Calculated properties

* monoclinic AlGa5P2Sb4 [C2, #5], under biaxial strain of -2.4% in the (001) plane, other dimensions fixed: HSE theoretical minimum direct band gap 1.355 eV
* half-Heusler PtTiGe [F-43m, #216], -0.75% [110] uniaxial strain: r²SCAN theoretical minimum direct band gap 1.953 eV
* triclinic C12H4I4Te2S4 [P-1, #2]: rVV10 theoretical minimum direct band gap 0.484 eV
* monoclinic Al2SSe2 [Cc, #9]: PBEsol+D3(BJ) theoretical minimum direct band gap 2.515 eV
* rhombohedral Nb2Mg2SrO8 [R3m, #160]: PBE0 theoretical minimum direct band gap 5.979 eV
* rhombohedral AuLiF2 [R-3m, #166]: GGA-PBEsol theoretical minimum direct band gap 2.453 eV
* orthorhombic AlGaSe3 [Cmc21, #36]: rev-vdW-DF2 theoretical minimum direct band gap 1.611 eV
* monoclinic Al2Cd2SiGeO8F2 [C2, #5], -1.6% [010] uniaxial strain: r²SCAN theoretical minimum direct band gap 3.435 eV